Relaxed structures from a DFT study of P substituting for Rh at the coincidence interface of RhAl(110) with O-terminated α-quartz SiO2(0001)

They can include metastable forms and reference structures, such as a clean host or a free molecule. Learned potentials proposed many of the starting structures, and made any amorphous part.

A slab (Al61O72Rh61Si30, net moment 0.5 μB), relaxed in r2SCAN with the first 38 atoms held:
224
Lattice="0 8.4245 0 -14.8926 0 0 0 0 36.87" pbc="T T F"
Si -5.125 2.963 15.341
Si -7.641 7.001 15.289
Si -2.621 7.114 15.312
Si -10.2 2.523 15.372
Si -0.187 2.791 15.373
Si -12.622 6.789 15.406
O -1.437 8.027 15.895
O -3.936 3.695 16.121
O -11.61 2.44 16.175
O -14.025 6.661 16.205
O -8.972 6.839 16.205
O -6.437 7.47 16.239
O -1.427 2.673 16.416
O -6.325 2.757 16.416
O -9.073 2.814 16.507
O -14.063 3.468 16.507
O -3.625 6.866 16.564
O -11.574 7.216 16.624
Al -0.347 7.653 17.193
Al -12.498 3.417 17.413
Al -9.851 7.687 17.483
Al -3.614 3.521 17.828
Al -6.742 3.625 17.899
Al -0.682 3.595 17.859
Al -6.664 7.776 17.946
Al -9.608 3.59 18.023
Al -3.731 7.873 18.018
Rh -2.101 1.332 18.122
Al -12.581 7.77 18.12
Rh -14.122 1.272 18.214
Rh -8.294 1.284 18.189
Rh -11.154 1.368 18.217
Rh -5.258 1.433 18.183
Rh -11.219 5.459 18.215
Rh -14.065 5.607 18.196
Rh -8.239 5.644 18.19
Rh -5.18 5.597 18.221
Rh -2.212 5.625 18.195
O -2.748 1.035 6.499
O -8.44 1.499 6.645
O -6.134 5.412 6.629
O -11.154 5.581 6.607
O -4.101 1.056 6.682
O -13.625 1.512 6.815
O -1.944 4.703 6.779
O -10.154 6.409 7.567
O -5.232 6.356 7.578
O -12.614 2.352 7.748
O -7.538 2.223 7.769
Si -8.527 0.996 8.18
Si -3.429 1.279 8.245
Si -11.075 5.218 8.18
Si -6.108 5.151 8.224
Si -2.044 4.264 8.332
Si -13.467 1.123 8.382
O -2.779 2.786 8.406
O -10.401 3.88 8.715
O -7.963 8.015 8.658
O -12.765 8.184 8.82
O -2.747 8.321 8.808
O -5.371 3.91 8.883
O -9.788 1.351 9.119
O -0.624 3.973 9.095
O -2.641 5.585 9.111
O -4.755 1.388 9.219
O -7.346 5.526 9.182
O -12.265 5.623 9.19
O -14.658 1.445 9.415
Si -10.3 2.714 9.815
Si -7.878 6.906 9.822
Si -2.874 7.041 9.807
Si -12.75 6.986 9.907
Si -5.293 2.707 9.956
Si -0.333 2.789 10.14
O -11.738 2.401 10.497
O -9.326 6.581 10.476
O -14.213 6.782 10.521
O -4.343 6.965 10.496
O -6.757 2.42 10.594
O -1.681 2.394 10.93
O -9.271 3.175 10.968
O -1.808 7.322 11.014
O -6.887 7.452 10.974
O -4.26 3.161 11.121
O -11.749 7.338 11.129
O -14.117 3.273 11.211
Si -5.421 7.315 11.644
Si -12.655 2.884 11.743
Si -7.829 2.985 11.664
Si -10.259 7.104 11.69
Si -0.36 7.159 11.691
Si -2.863 2.932 11.886
O -9.689 0.086 12.223
O -7.355 4.411 12.238
O -5.077 0.289 12.391
O -12.022 4.199 12.415
O -14.748 0.049 12.514
O -2.445 4.348 12.542
O -12.723 1.698 12.841
O -0.383 5.97 12.783
O -5.463 6.132 12.752
O -7.978 1.952 12.9
O -10.267 6.045 12.927
O -3.006 1.811 13.031
Si -8.833 0.705 13.44
Si -6.4 4.995 13.406
Si -13.698 0.651 13.589
Si -4.081 0.746 13.585
Si -11.129 4.848 13.581
Si -1.36 4.96 13.559
O -5.506 3.806 14.016
O -0.426 3.776 14.144
O -3.324 7.84 14.069
O -7.842 8.046 14.074
O -10.203 3.737 14.289
O -12.767 7.931 14.273
O -9.878 1.15 14.602
O -7.311 5.573 14.606
O -12.121 5.423 14.739
O -14.468 1.421 14.797
O -4.812 1.446 14.835
O -2.077 5.683 14.8
Al -0.716 1.443 20.142
Al -6.708 1.46 20.129
Al -3.683 1.471 20.079
Rh -2.196 3.542 20.113
Rh -14.125 3.568 20.139
Al -6.683 5.681 20.123
Al -3.689 5.666 20.148
Al -0.726 5.672 20.114
Al -12.637 1.463 20.169
Al -9.663 1.45 20.17
Rh -11.144 3.547 20.19
Rh -8.149 3.575 20.155
Rh -5.183 3.569 20.155
Al -12.634 5.651 20.193
Al -9.668 5.677 20.161
Rh -14.134 7.744 20.192
Rh -11.121 7.768 20.186
Rh -8.165 7.779 20.181
Rh -5.185 7.796 20.156
Rh -2.217 7.8 20.168
Rh -5.181 1.467 22.244
Al -12.644 3.563 22.238
Al -9.657 3.57 22.224
Al -6.657 3.574 22.224
Al -3.689 3.567 22.212
Al -0.712 3.566 22.204
Rh -2.203 5.66 22.243
Al -12.635 7.776 22.226
Al -9.643 7.781 22.244
Al -6.684 7.787 22.213
Al -3.685 7.79 22.204
Al -0.726 7.775 22.229
Rh -14.123 1.456 22.261
Rh -11.148 1.462 22.29
Rh -8.165 1.482 22.267
Rh -2.206 1.487 22.254
Rh -14.13 5.674 22.28
Rh -11.143 5.677 22.282
Rh -8.159 5.674 22.268
Rh -5.183 5.69 22.253
Al -6.664 1.479 24.345
Al -3.693 1.475 24.34
Rh -14.131 3.576 24.349
Rh -11.135 3.578 24.348
Rh -8.158 3.579 24.346
Rh -5.181 3.583 24.335
Al -6.676 5.682 24.345
Al -3.683 5.674 24.345
Rh -8.163 7.797 24.343
Rh -5.19 7.791 24.33
Rh -2.213 7.776 24.308
Al -12.652 1.468 24.387
Al -9.652 1.473 24.365
Al -0.714 1.468 24.353
Rh -2.201 3.582 24.353
Al -12.643 5.679 24.37
Al -9.648 5.683 24.362
Al -0.727 5.674 24.374
Rh -14.125 7.784 24.351
Rh -11.143 7.789 24.356
Rh -14.134 1.477 26.443
Rh -11.129 1.471 26.428
Rh -8.154 1.481 26.415
Rh -5.182 1.497 26.411
Rh -2.204 1.452 26.369
Al -12.606 3.573 26.436
Rh -2.208 5.645 26.447
Rh -14.134 5.67 26.436
Rh -11.136 5.687 26.423
Rh -8.155 5.686 26.414
Rh -5.188 5.67 26.4
Al -3.717 7.786 26.43
Al -9.633 3.582 26.476
Al -6.656 3.581 26.489
Al -3.659 3.565 26.509
Al -12.626 7.791 26.478
Al -9.647 7.792 26.48
Al -6.684 7.796 26.451
Al -0.707 7.797 26.481
Al -0.745 3.531 26.597
Rh -2.223 7.727 28.438
Rh -5.254 7.82 28.437
Al -3.665 1.354 28.539
Rh -13.981 3.574 28.482
Rh -11.112 3.576 28.452
Rh -8.132 3.588 28.474
Rh -5.045 3.589 28.538
Rh -14.112 7.759 28.503
Rh -11.13 7.795 28.48
Rh -8.158 7.801 28.464
Al -12.671 1.436 28.625
Al -9.636 1.476 28.622
Al -6.669 1.507 28.64
Al -12.625 5.706 28.643
Al -9.641 5.692 28.62
Al -6.68 5.682 28.639
Al -3.814 5.818 28.578
Al -0.744 5.702 28.651
Rh -1.111 1.886 28.905
Al -2.751 3.557 29.6
Al -0.732 8.423 30.245
Rh -0.651 4.141 30.416

A slab (Al61O72PRh60Si30, net moment 0.1 μB), relaxed in r2SCAN with the first 38 atoms held:
224
Lattice="0 8.4245 0 -14.8926 0 0 0 0 36.87" pbc="T T F"
Si -5.125 2.963 15.341
Si -7.641 7.001 15.289
Si -2.621 7.114 15.312
Si -10.2 2.523 15.372
Si -0.187 2.791 15.373
Si -12.622 6.789 15.406
O -1.437 8.027 15.895
O -3.936 3.695 16.121
O -11.61 2.44 16.175
O -14.025 6.661 16.205
O -8.972 6.839 16.205
O -6.437 7.47 16.239
O -1.427 2.673 16.416
O -6.325 2.757 16.416
O -9.073 2.814 16.507
O -14.063 3.468 16.507
O -3.625 6.866 16.564
O -11.574 7.216 16.624
Al -0.347 7.653 17.193
Al -12.498 3.417 17.413
Al -9.851 7.687 17.483
Al -3.614 3.521 17.828
Al -6.742 3.625 17.899
Al -0.682 3.595 17.859
Al -6.664 7.776 17.946
Al -9.608 3.59 18.023
Al -3.731 7.873 18.018
Rh -2.101 1.332 18.122
Al -12.581 7.77 18.12
Rh -14.122 1.272 18.214
Rh -8.294 1.284 18.189
Rh -11.154 1.368 18.217
Rh -5.258 1.433 18.183
Rh -11.219 5.459 18.215
Rh -14.065 5.607 18.196
Rh -8.239 5.644 18.19
Rh -5.18 5.597 18.221
Rh -2.212 5.625 18.195
O -2.747 1.034 6.499
O -8.439 1.498 6.645
O -6.133 5.412 6.629
O -11.154 5.583 6.607
O -4.1 1.055 6.682
O -13.627 1.51 6.815
O -1.945 4.703 6.779
O -10.153 6.41 7.568
O -5.231 6.356 7.578
O -12.615 2.351 7.746
O -7.538 2.223 7.769
Si -8.527 0.996 8.18
Si -3.429 1.278 8.245
Si -11.075 5.219 8.18
Si -6.108 5.15 8.224
Si -2.044 4.263 8.332
Si -13.468 1.122 8.382
O -2.779 2.786 8.406
O -10.401 3.88 8.715
O -7.963 8.016 8.658
O -12.765 8.184 8.82
O -2.747 8.321 8.808
O -5.371 3.909 8.883
O -9.789 1.351 9.118
O -0.623 3.972 9.095
O -2.641 5.585 9.111
O -4.755 1.387 9.219
O -7.346 5.526 9.182
O -12.264 5.623 9.19
O -14.657 1.445 9.416
Si -10.3 2.714 9.815
Si -7.878 6.906 9.822
Si -2.874 7.041 9.808
Si -12.75 6.986 9.907
Si -5.293 2.706 9.956
Si -0.333 2.789 10.14
O -11.738 2.402 10.497
O -9.326 6.581 10.476
O -14.213 6.782 10.522
O -4.343 6.965 10.497
O -6.757 2.419 10.594
O -1.68 2.394 10.93
O -9.27 3.175 10.968
O -1.807 7.322 11.014
O -6.886 7.451 10.974
O -4.26 3.161 11.121
O -11.749 7.338 11.13
O -14.117 3.274 11.211
Si -5.421 7.315 11.645
Si -12.655 2.884 11.743
Si -7.828 2.985 11.664
Si -10.258 7.104 11.69
Si -0.36 7.159 11.691
Si -2.862 2.932 11.886
O -9.688 0.086 12.223
O -7.354 4.411 12.237
O -5.077 0.289 12.391
O -12.021 4.199 12.415
O -14.748 0.05 12.514
O -2.445 4.348 12.542
O -12.723 1.698 12.84
O -0.383 5.97 12.783
O -5.463 6.132 12.752
O -7.978 1.952 12.9
O -10.267 6.045 12.927
O -3.006 1.811 13.031
Si -8.833 0.705 13.44
Si -6.4 4.995 13.406
Si -13.698 0.652 13.59
Si -4.081 0.746 13.585
Si -11.129 4.848 13.582
Si -1.36 4.96 13.559
O -5.506 3.806 14.016
O -0.426 3.775 14.144
O -3.324 7.839 14.069
O -7.842 8.046 14.074
O -10.203 3.737 14.289
O -12.767 7.931 14.273
O -9.878 1.15 14.602
O -7.311 5.573 14.606
O -12.121 5.423 14.739
O -14.468 1.421 14.797
O -4.811 1.446 14.835
O -2.077 5.683 14.8
Al -0.718 1.441 20.142
Al -6.708 1.459 20.129
Al -3.684 1.47 20.079
Rh -2.198 3.542 20.118
Rh -14.128 3.567 20.134
Al -6.684 5.682 20.123
Al -3.69 5.668 20.149
Al -0.728 5.675 20.114
Al -9.66 1.448 20.169
Al -12.638 1.462 20.166
Rh -11.142 3.545 20.184
Rh -8.149 3.575 20.156
Rh -5.184 3.57 20.156
Al -12.633 5.65 20.189
Al -9.666 5.678 20.16
Rh -14.134 7.744 20.195
Rh -11.12 7.768 20.187
Rh -8.162 7.779 20.184
Rh -5.186 7.797 20.162
Rh -2.221 7.8 20.172
Al -12.637 3.562 22.22
Al -9.661 3.57 22.223
Al -6.66 3.574 22.222
Al -3.696 3.567 22.204
Al -0.712 3.567 22.196
Al -12.634 7.776 22.225
Al -9.639 7.78 22.246
Al -6.684 7.787 22.223
Al -3.687 7.791 22.216
Al -0.729 7.778 22.231
Rh -14.123 1.457 22.26
Rh -11.144 1.46 22.286
Rh -8.164 1.481 22.269
Rh -5.184 1.466 22.251
Rh -2.211 1.478 22.262
Rh -14.128 5.674 22.277
Rh -11.142 5.678 22.281
Rh -8.159 5.673 22.271
Rh -5.185 5.691 22.26
Rh -2.207 5.669 22.252
Al -0.719 1.471 24.348
Rh -14.117 3.574 24.327
Rh -11.145 3.579 24.344
Rh -8.163 3.579 24.341
Rh -5.186 3.581 24.339
Rh -2.211 3.58 24.333
Al -12.634 1.469 24.367
Al -9.654 1.472 24.364
Al -6.672 1.473 24.35
Al -3.699 1.476 24.351
Al -12.634 5.68 24.367
Al -9.652 5.682 24.363
Al -6.676 5.685 24.355
Al -3.696 5.68 24.352
Al -0.72 5.679 24.354
Rh -14.122 7.789 24.357
Rh -11.146 7.789 24.363
Rh -8.163 7.794 24.352
Rh -5.185 7.792 24.354
Rh -2.21 7.789 24.354
Rh -14.128 1.506 26.424
Rh -11.138 1.509 26.431
Rh -8.163 1.472 26.42
Rh -5.191 1.504 26.423
Rh -2.205 1.499 26.422
Al -0.716 3.577 26.441
Rh -14.127 5.649 26.426
Rh -11.138 5.649 26.432
Rh -8.163 5.689 26.42
Rh -5.19 5.656 26.423
Rh -2.204 5.659 26.424
Al -12.632 3.577 26.484
Al -9.628 3.579 26.463
Al -6.705 3.579 26.473
Al -3.693 3.579 26.485
Al -12.631 7.79 26.482
Al -9.659 7.791 26.483
Al -6.676 7.792 26.478
Al -3.701 7.792 26.471
Al -0.712 7.791 26.474
Rh -8.19 3.579 28.486
Rh -5.188 3.579 28.545
Rh -14.133 7.791 28.456
Rh -11.13 7.791 28.46
Rh -8.166 7.792 28.474
Rh -5.203 7.791 28.456
Rh -2.196 7.79 28.455
Al -12.632 1.388 28.641
Al -3.696 1.392 28.561
Al -6.694 1.464 28.644
Rh -14.079 3.577 28.573
Rh -11.182 3.578 28.574
Rh -2.179 3.578 28.55
Al -6.695 5.694 28.645
Al -12.634 5.772 28.645
Al -3.697 5.765 28.561
Al -9.655 1.463 28.659
Al -0.706 1.453 28.663
Al -9.654 5.695 28.657
Al -0.704 5.704 28.667
P -12.626 3.596 30.317
Al -3.687 3.579 30.371

A slab (Al61O72Rh61Si30, net moment 1.6 μB), relaxed in r2SCAN with the first 38 atoms held:
224
Lattice="0 8.4245 0 -14.8926 0 0 0 0 36.87" pbc="T T F"
Si -5.125 2.963 15.341
Si -7.641 7.001 15.289
Si -2.621 7.114 15.312
Si -10.2 2.523 15.372
Si -0.187 2.791 15.373
Si -12.622 6.789 15.406
O -1.437 8.027 15.895
O -3.936 3.695 16.121
O -11.61 2.44 16.175
O -14.025 6.661 16.205
O -8.972 6.839 16.205
O -6.437 7.47 16.239
O -1.427 2.673 16.416
O -6.325 2.757 16.416
O -9.073 2.814 16.507
O -14.063 3.468 16.507
O -3.625 6.866 16.564
O -11.574 7.216 16.624
Al -0.347 7.653 17.193
Al -12.498 3.417 17.413
Al -9.851 7.687 17.483
Al -3.614 3.521 17.828
Al -6.742 3.625 17.899
Al -0.682 3.595 17.859
Al -6.664 7.776 17.946
Al -9.608 3.59 18.023
Al -3.731 7.873 18.018
Rh -2.101 1.332 18.122
Al -12.581 7.77 18.12
Rh -14.122 1.272 18.214
Rh -8.294 1.284 18.189
Rh -11.154 1.368 18.217
Rh -5.258 1.433 18.183
Rh -11.219 5.459 18.215
Rh -14.065 5.607 18.196
Rh -8.239 5.644 18.19
Rh -5.18 5.597 18.221
Rh -2.212 5.625 18.195
O -2.748 1.035 6.499
O -8.44 1.499 6.645
O -6.136 5.408 6.628
O -11.153 5.582 6.607
O -4.101 1.056 6.682
O -13.624 1.513 6.816
O -1.945 4.703 6.778
O -10.154 6.41 7.567
O -5.233 6.353 7.574
O -12.614 2.353 7.749
O -7.538 2.224 7.769
Si -8.527 0.997 8.18
Si -3.429 1.279 8.244
Si -6.11 5.149 8.223
Si -11.075 5.219 8.18
Si -2.045 4.264 8.332
Si -13.467 1.124 8.382
O -2.779 2.786 8.406
O -10.401 3.881 8.715
O -7.963 8.016 8.658
O -12.765 8.184 8.82
O -2.747 8.321 8.808
O -5.372 3.909 8.883
O -9.788 1.351 9.118
O -0.624 3.973 9.095
O -2.641 5.586 9.11
O -4.756 1.387 9.219
O -7.346 5.526 9.182
O -12.265 5.624 9.19
O -14.658 1.446 9.415
Si -10.3 2.715 9.815
Si -7.878 6.906 9.822
Si -2.874 7.041 9.807
Si -12.751 6.986 9.907
Si -5.294 2.706 9.957
Si -0.334 2.789 10.14
O -11.738 2.402 10.496
O -9.327 6.581 10.476
O -14.213 6.782 10.521
O -4.344 6.966 10.496
O -6.757 2.419 10.594
O -1.681 2.394 10.93
O -9.271 3.175 10.968
O -1.808 7.322 11.014
O -6.887 7.451 10.974
O -4.26 3.161 11.121
O -11.749 7.338 11.129
O -14.118 3.273 11.21
Si -5.421 7.315 11.644
Si -12.656 2.884 11.743
Si -7.829 2.985 11.664
Si -10.259 7.104 11.69
Si -0.36 7.159 11.69
Si -2.863 2.931 11.886
O -9.689 0.086 12.223
O -7.355 4.411 12.237
O -5.077 0.289 12.391
O -12.022 4.199 12.415
O -14.748 0.049 12.514
O -2.445 4.347 12.542
O -12.723 1.697 12.84
O -0.383 5.97 12.783
O -5.463 6.132 12.751
O -7.978 1.952 12.901
O -10.267 6.045 12.926
O -3.006 1.811 13.031
Si -8.834 0.705 13.44
Si -6.4 4.995 13.406
Si -13.698 0.651 13.589
Si -4.081 0.746 13.585
Si -11.129 4.848 13.581
Si -1.36 4.96 13.559
O -5.506 3.806 14.016
O -0.426 3.776 14.144
O -3.324 7.839 14.069
O -7.843 8.046 14.074
O -10.203 3.737 14.289
O -12.767 7.931 14.273
O -9.878 1.15 14.602
O -7.311 5.573 14.606
O -12.121 5.423 14.739
O -14.468 1.421 14.796
O -4.812 1.446 14.835
O -2.077 5.683 14.8
Al -0.718 1.442 20.142
Al -6.708 1.459 20.129
Al -3.684 1.471 20.079
Rh -2.198 3.542 20.118
Rh -14.127 3.569 20.135
Al -6.684 5.682 20.123
Al -3.689 5.668 20.149
Al -0.728 5.675 20.114
Al -9.66 1.449 20.168
Al -12.638 1.463 20.166
Rh -11.142 3.547 20.185
Rh -8.149 3.575 20.156
Rh -5.184 3.57 20.155
Al -12.633 5.652 20.19
Al -9.666 5.678 20.16
Rh -14.135 7.744 20.192
Rh -11.119 7.768 20.185
Rh -8.163 7.779 20.186
Rh -5.186 7.797 20.161
Rh -2.221 7.8 20.173
Rh -5.184 1.466 22.249
Al -12.637 3.564 22.223
Al -9.661 3.571 22.224
Al -6.661 3.574 22.223
Al -3.694 3.567 22.204
Al -0.712 3.567 22.197
Al -12.634 7.776 22.222
Al -9.641 7.779 22.248
Al -6.683 7.786 22.223
Al -3.687 7.791 22.215
Al -0.727 7.777 22.233
Rh -14.123 1.457 22.257
Rh -11.143 1.461 22.283
Rh -8.165 1.481 22.269
Rh -2.21 1.479 22.262
Rh -14.129 5.675 22.277
Rh -11.141 5.679 22.28
Rh -8.16 5.673 22.272
Rh -5.185 5.691 22.258
Rh -2.206 5.668 22.253
Al -6.671 1.473 24.348
Al -3.7 1.475 24.348
Al -0.719 1.471 24.348
Rh -14.118 3.575 24.33
Rh -11.144 3.582 24.346
Rh -8.167 3.579 24.344
Rh -5.185 3.58 24.334
Rh -2.208 3.579 24.337
Al -3.696 5.68 24.349
Rh -2.21 7.788 24.35
Al -12.634 1.467 24.362
Al -9.655 1.471 24.364
Al -12.634 5.681 24.367
Al -9.657 5.682 24.37
Al -6.676 5.684 24.353
Al -0.713 5.678 24.361
Rh -14.121 7.789 24.352
Rh -11.147 7.788 24.358
Rh -8.161 7.793 24.351
Rh -5.185 7.792 24.351
Rh -14.129 1.484 26.407
Rh -11.138 1.487 26.412
Rh -8.159 1.47 26.419
Rh -5.19 1.502 26.419
Rh -2.208 1.496 26.419
Rh -14.114 5.67 26.435
Rh -11.148 5.669 26.44
Rh -8.165 5.687 26.42
Rh -5.19 5.656 26.417
Rh -2.203 5.658 26.422
Al -12.633 3.573 26.479
Al -9.644 3.577 26.476
Al -6.702 3.579 26.462
Al -3.697 3.578 26.48
Al -0.701 3.576 26.454
Al -12.63 7.794 26.492
Al -9.659 7.791 26.478
Al -6.674 7.791 26.478
Al -3.7 7.79 26.469
Al -0.714 7.788 26.471
Rh -14.123 3.522 28.506
Rh -11.149 3.527 28.505
Rh -8.155 3.579 28.477
Rh -5.196 3.577 28.539
Rh -2.21 3.579 28.54
Rh -14.14 7.815 28.463
Rh -11.122 7.815 28.466
Rh -8.168 7.786 28.474
Rh -5.198 7.787 28.456
Rh -2.194 7.786 28.455
Al -3.7 1.389 28.561
Al -9.653 1.475 28.626
Al -6.682 1.454 28.647
Al -0.708 1.465 28.642
Al -9.668 5.677 28.629
Al -6.686 5.699 28.647
Al -0.691 5.684 28.641
Al -3.699 5.761 28.56
Al -12.633 1.448 28.687
Al -12.631 5.787 28.707
Al -3.709 3.574 30.369
Rh -12.632 4.206 30.476

A slab (Al61O72PRh60Si30, net moment 0.1 μB), relaxed in r2SCAN with the first 38 atoms held:
224
Lattice="0 8.4245 0 -14.8926 0 0 0 0 36.87" pbc="T T F"
Si -5.125 2.963 15.341
Si -7.641 7.001 15.289
Si -2.621 7.114 15.312
Si -10.2 2.523 15.372
Si -0.187 2.791 15.373
Si -12.622 6.789 15.406
O -1.437 8.027 15.895
O -3.936 3.695 16.121
O -11.61 2.44 16.175
O -14.025 6.661 16.205
O -8.972 6.839 16.205
O -6.437 7.47 16.239
O -1.427 2.673 16.416
O -6.325 2.757 16.416
O -9.073 2.814 16.507
O -14.063 3.468 16.507
O -3.625 6.866 16.564
O -11.574 7.216 16.624
Al -0.347 7.653 17.193
Al -12.498 3.417 17.413
Al -9.851 7.687 17.483
Al -3.614 3.521 17.828
Al -6.742 3.625 17.899
Al -0.682 3.595 17.859
Al -6.664 7.776 17.946
Al -9.608 3.59 18.023
Al -3.731 7.873 18.018
Rh -2.101 1.332 18.122
Al -12.581 7.77 18.12
Rh -14.122 1.272 18.214
Rh -8.294 1.284 18.189
Rh -11.154 1.368 18.217
Rh -5.258 1.433 18.183
Rh -11.219 5.459 18.215
Rh -14.065 5.607 18.196
Rh -8.239 5.644 18.19
Rh -5.18 5.597 18.221
Rh -2.212 5.625 18.195
O -2.75 1.032 6.5
O -8.439 1.5 6.646
O -6.134 5.409 6.629
O -11.152 5.582 6.607
O -4.103 1.06 6.683
O -13.623 1.513 6.815
O -1.943 4.701 6.778
O -10.153 6.409 7.569
O -5.231 6.352 7.577
O -7.536 2.224 7.771
O -12.614 2.351 7.75
Si -8.525 0.996 8.181
Si -3.429 1.279 8.245
Si -6.108 5.148 8.225
Si -11.075 5.218 8.181
Si -2.044 4.264 8.331
Si -13.468 1.122 8.382
O -2.779 2.786 8.406
O -10.401 3.879 8.714
O -7.962 8.014 8.657
O -12.767 8.182 8.819
O -2.747 8.321 8.807
O -5.371 3.906 8.882
O -9.786 1.35 9.121
O -0.624 3.973 9.096
O -2.641 5.585 9.11
O -4.754 1.385 9.223
O -7.344 5.525 9.184
O -12.264 5.622 9.191
O -14.659 1.445 9.414
Si -10.299 2.714 9.816
Si -7.877 6.905 9.822
Si -2.874 7.041 9.807
Si -12.75 6.985 9.907
Si -5.293 2.705 9.958
Si -0.334 2.788 10.14
O -11.737 2.401 10.498
O -9.326 6.581 10.476
O -14.213 6.78 10.522
O -4.343 6.965 10.496
O -6.757 2.418 10.595
O -1.681 2.393 10.93
O -9.27 3.177 10.968
O -1.807 7.322 11.013
O -6.886 7.452 10.974
O -4.26 3.162 11.122
O -11.748 7.339 11.128
O -14.117 3.272 11.21
Si -5.42 7.315 11.645
Si -12.655 2.884 11.743
Si -7.828 2.985 11.665
Si -10.258 7.104 11.69
Si -0.36 7.159 11.691
Si -2.862 2.932 11.886
O -9.689 0.086 12.223
O -7.354 4.411 12.238
O -5.076 0.29 12.391
O -12.023 4.2 12.415
O -14.747 0.05 12.513
O -2.444 4.348 12.54
O -12.722 1.698 12.841
O -0.383 5.972 12.785
O -5.463 6.133 12.752
O -7.978 1.952 12.901
O -10.268 6.045 12.926
O -3.006 1.813 13.032
Si -8.834 0.705 13.44
Si -6.399 4.995 13.406
Si -13.698 0.652 13.589
Si -4.081 0.747 13.585
Si -11.13 4.848 13.581
Si -1.36 4.961 13.559
O -5.506 3.807 14.017
O -0.426 3.776 14.144
O -3.324 7.84 14.069
O -7.842 8.046 14.074
O -10.204 3.736 14.288
O -12.768 7.931 14.273
O -9.878 1.15 14.603
O -7.311 5.573 14.606
O -12.121 5.423 14.74
O -14.468 1.421 14.796
O -4.812 1.446 14.836
O -2.078 5.683 14.8
Al -0.716 1.444 20.143
Al -6.707 1.459 20.129
Al -3.682 1.471 20.079
Rh -2.196 3.541 20.113
Rh -14.126 3.569 20.14
Al -6.682 5.681 20.122
Al -3.688 5.665 20.149
Al -0.726 5.672 20.114
Al -12.638 1.463 20.169
Al -9.663 1.45 20.17
Rh -11.145 3.547 20.189
Rh -8.149 3.575 20.155
Rh -5.182 3.569 20.156
Al -12.634 5.651 20.193
Al -9.668 5.677 20.16
Rh -14.134 7.744 20.194
Rh -11.122 7.768 20.185
Rh -8.164 7.779 20.181
Rh -5.184 7.796 20.155
Rh -2.216 7.799 20.168
Rh -5.179 1.465 22.243
Al -12.646 3.563 22.238
Al -9.658 3.57 22.222
Al -6.655 3.573 22.223
Al -3.686 3.566 22.213
Al -0.712 3.566 22.206
Rh -2.202 5.659 22.244
Al -12.635 7.778 22.226
Al -9.643 7.781 22.242
Al -6.682 7.787 22.213
Al -3.684 7.789 22.204
Al -0.726 7.776 22.231
Rh -14.123 1.457 22.264
Rh -11.149 1.463 22.289
Rh -8.164 1.481 22.266
Rh -2.205 1.485 22.255
Rh -14.131 5.676 22.282
Rh -11.143 5.678 22.28
Rh -8.158 5.673 22.266
Rh -5.181 5.689 22.253
Al -6.663 1.477 24.343
Al -3.691 1.474 24.341
Rh -11.136 3.579 24.346
Rh -8.158 3.578 24.342
Rh -5.179 3.58 24.334
Al -6.673 5.68 24.343
Al -3.68 5.671 24.349
Rh -8.163 7.797 24.339
Rh -5.188 7.789 24.33
Rh -2.213 7.773 24.308
Al -12.654 1.472 24.39
Al -9.653 1.473 24.361
Al -0.716 1.47 24.36
Rh -14.132 3.576 24.352
Rh -2.2 3.58 24.354
Al -12.644 5.681 24.369
Al -9.648 5.684 24.357
Al -0.727 5.675 24.378
Rh -14.125 7.791 24.357
Rh -11.143 7.791 24.352
Rh -2.209 1.447 26.37
Rh -11.13 1.473 26.423
Rh -8.156 1.478 26.412
Rh -5.184 1.493 26.411
Al -12.607 3.581 26.439
Rh -2.198 5.641 26.45
Rh -14.129 5.673 26.432
Rh -11.134 5.689 26.416
Rh -8.158 5.685 26.408
Rh -5.187 5.663 26.398
Al -6.681 7.793 26.447
Al -3.712 7.779 26.434
Rh -14.126 1.495 26.458
Al -9.633 3.582 26.468
Al -6.662 3.579 26.48
Al -3.654 3.562 26.516
Al -12.621 7.795 26.474
Al -9.647 7.792 26.475
Al -0.708 7.803 26.482
Al -0.746 3.529 26.618
Rh -11.113 3.575 28.444
Rh -5.253 7.801 28.434
Al -3.689 1.335 28.538
Rh -13.986 3.614 28.544
Rh -8.141 3.584 28.467
Rh -5.079 3.581 28.529
Rh -2.21 7.705 28.452
Rh -14.109 7.751 28.497
Rh -11.124 7.797 28.475
Rh -8.156 7.797 28.459
Al -12.665 1.438 28.625
Al -9.635 1.475 28.619
Al -6.672 1.499 28.64
Al -12.603 5.723 28.633
Al -9.644 5.69 28.615
Al -6.683 5.673 28.633
Al -3.798 5.803 28.571
Al -0.733 5.667 28.66
Rh -1.201 1.864 28.967
Al -2.877 3.552 29.634
Al -0.701 8.369 30.248
P -0.623 3.738 30.275
